At the r²SCAN level, a silver-on-platinum substitution (Ag(Pt)) in tetragonal Al2Cu2PtRhTi2 (P-4m2) (sublattice concentration 1/4) shows a D(E) averaged from about 0.4 eV below to about 0.4 eV above EF of 0.500 states/eV per atom.